Task: estimate the PBEsol result for orthorhombic Mg4Bi6O13 [Amm2] (remark: without LO-TO splitting).
Answer: highest-frequency Γ mode without LO–TO splitting 664 1/cm

Q: What does r2SCAN give for Sc2NbZn [P4/mmm] (-3.6% biaxial strain in the (100) plane)?
A: The lowest zone-center optical phonon frequency (negative if imaginary) is 129.0 1/cm.

Q: What does r2SCAN give for orthorhombic ZrCuAl2 [Cmcm]?
A: The crystal density is 5.346 g/cc, the average nearest-neighbor distance is 2.587 Å, the a-axis length is 4.010 Å, the unit-cell edge length b is 9.801 Å, the cell length c is 6.598 Å and the mean Cu-site bond distance (CN = 9) is 2.635 Å.

Q: What does DD-PBE0 give for monoclinic SnPtS3Se [Cm] (under uniaxial strain of +3% in the [001] direction)?
A: The calculated energy gap is 1.0 eV.

Task: estimate the HSE06 result for monoclinic ScGa2AlN4 [P2/m] (fixed ScIn2AlN4 cell).
Answer: calculated energy gap 1.9 eV

Task: estimate the SG4 result for orthorhombic RbTe [Pbam].
Answer: lowest zone-center optical phonon frequency (negative if imaginary) 17.87 1/cm

Q: What does MACE-MPA-0 (machine-learned potential) give for monoclinic GdSiO [C2/m] (under uniaxial strain of +1% in the [11-20] direction)?
A: The highest Γ-point phonon frequency of the simulation cell is 470.0 1/cm, the energy difference ΔE with respect to the unstrained lattice is 0.856 meV/atom and the uniaxial stress (tension positive) is 1.541 GPa.

Q: What does PBEsol give for monoclinic LuAsO4 [P2/c] (fixed LuVO4 cell)?
A: The εs is 18.

Q: What does vdW-DF2 give for LaAlPb [I41md] (remark: doubtful: it includes the strain energy of another functional's geometry)?
A: The ΔHf is -0.2 eV/atom.

Q: What does PBEsol give for rhombohedral AlYO3 [R-3]?
A: The ΔHf is -3.3 eV/atom.
As measured, AlYO3 (perovskite, Pnma) has a formation enthalpy of -1813.4 kJ/mol, or -3.7589 eV/atom (298 K).

Task: estimate the HSE12s+SOC result for orthorhombic NbWAl [Imma].
Answer: volume per atom 16 Å^3/atom

Task: estimate the r2SCAN result for MgAu2Al [Fm-3m].
Answer: crystal density 11.11 g/cc, average nearest-neighbor distance 2.786 Å, a-axis length 6.433 Å and mean Mg-site bond distance (CN = 8) 2.786 Å

Q: What does HSE12s give for rhombohedral Sb [R-3m]?
A: The calculated energy gap is 0.0 eV.
Measurements on Sb (amorphous) find a band gap of 0.1 eV.

Q: What does PET-OMAD-S (machine-learned potential) give for trigonal Mo3IrRuAl3 [P3m1] (remark: without LO-TO splitting)?
A: The highest-frequency Γ mode without LO–TO splitting is 387 1/cm.

Q: What does r2SCAN give for Rb2ZrClI3Br2 [Cm] (+3% uniaxial strain along [001])?
A: The energy difference ΔE with respect to the unstrained lattice is 1.632 meV/atom and the uniaxial stress (tension positive) is 0.414 GPa.

Q: What does OFR2 give for monoclinic HfTi5Mo2Ga4 [C2/m] ((001) biaxial strain, ε = +0.8%)?
A: The mean density of states in a window of roughly ±0.4 eV centred on EF is 0.583 states/eV per atom.